Calculated properties

We ran r²SCAN+rVV10 on dicobalt hexacarbonyl tert-butylacetylene adsorbed on amorphous Al2O3 with 7.2 F per nm² (associative (non-dissociative) adsorption at 0.45 nm⁻²) (remark: one small patch, and a learned potential made the glass; the surface is metastable, as it has a lower form) and found that its d_min(O_ads-Al_surf) is 2.01 Å, its maximum adsorption-induced Co–C bond length change is 0.053 Å, its maximum adsorption-induced C–O bond length change is 0.034 Å and its largest change in Co-Co bond length on adsorption is 0.017 Å.